Computed values

Compound & Symmetry & System & Theory & Remark & Result \\
\hline
intermetallic CaIr$_{3}$ & P3m1, No. 156 & - & r2SCAN & - & formation energy -0.37 eV/atom \\
SrV$_{3}$NSe$_{4}$ & Pmmn, No. 59 & - & r2SCAN & - & net magnetic moment 0.00 μB/atom \\
sodium cobalt manganese sulfide (NaCoMn$_{2}$S$_{4}$) & Pmn2$_{1}$, No. 31 & (010) surface & r2SCAN & - & surface energy 0.36 J/m2 \\
Sr2ZnCoO4 & P21/c & - & r2SCAN+U & - & calculated band gap 2.61 eV \\
lanthanum hafnium cobalt silicide (LaHfCoSi) & P4/nmm, No. 129 & - & r2SCAN & - & net magnetic moment 0.00 μB/atom \\
CaRuSb$_{2}$Te$_{6}$ & Pmn2$_{1}$, No. 31 & - & r2SCAN & the magnetic order is undecided & net magnetic moment 0.02 μB/atom \\
TiBN$_{2}$ & P2$_{1}$, No. 4 & - & r2SCAN & - & formation energy -1.57 eV/atom \\
lanthanum chromium oxide (La$_{5}$Cr$_{5}$O$_{14}$) & Pmc2$_{1}$, No. 26 & - & r2SCAN+U & - & formation energy -3.10 eV/atom \\